When Cr1 N4 Ti1 W2 (P3m1) (under biaxial strain of -1.2% in the (0001) plane) is calculated with r²SCAN, the strain normal to the (0001) plane is 0.532 %.
When DyCoGa5 (P4/mmm) is calculated with HSE, the net magnetic moment is 0.7 μB per atom.
When Hf1 O8 Zr3 (P$\bar{4}$m2) is calculated with MACE-MPA-0 (machine-learned potential), the formation energy is -3.5 eV per atom.
We ran GGA-PBEsol on C1 N1 Na1 O1 (R3m) (under biaxial strain of -1.2% in the (0001) plane) and found that its strain normal to the (0001) plane is 0.549 %.
We ran BEEF-vdW on Ta3PtS4Te4 (R3m) and found that its density of states within about 0.4 eV of the Fermi level is 0.622 states/eV per atom.
We ran r²SCAN on Co2 Pt1 Si3 Ti3 (Cm) and found that its density of states within about 0.2 eV of the Fermi level is 0.650 states/eV per atom.
When Bi1 Ga1 Mg2 O6 (R3) is calculated with MACE-MPA-0 (machine-learned potential), the lowest optical phonon at the zone centre (negative if imaginary) is 160.3 cm⁻¹.
When C1 Nb1 Zr1 (P$\bar{3}$m1) (P = 5 GPa) is calculated with SevenNet-l3i5 (machine-learned potential), the volume is 16 Å³ per atom.
When In3 S6 Sc1 (R$\bar{3}$) is calculated with WC, the computed smallest direct gap is 1.069 eV.
When Cs1 Ge1 H1 (P2$_1$/m) is calculated with HSE03, the computed band gap is 0.8 eV.
When Mg2 O7 Ta2 (C2/m) (uniaxial [100] strain of -1.5%) is calculated with rev-vdW-DF2, the computed smallest direct gap is 3.984 eV.
When Cu1 Zr1 (R$\bar{3}$m) is calculated with EAM (force field) (remark: doubtful: it relaxed to a cell whose proportions differ from the given one's by over 8%), the volume is 17 Å³ per atom.